## a-InGaZnO₄ (cooling rate 3 K/ps), Zn atom (bonded to 4 O; 3.65 Å from the defect) at interstitial H (charge -1; as a hydroxyl; nearest metals Zn at 2.5 Å, Ga at 2.7 Å, Ga at 2.8 Å, Zn at 2.8 Å and In at 2.9 Å)
HSE06 on r2SCAN geometries results
remark: such values missed their lab check; a learned potential made the glass; metals trap two of the electrons, and in HSE06 such forms are almost never as stable as charge +1
⁶⁷Zn quadrupolar coupling constant C_Q: -11.5 MHz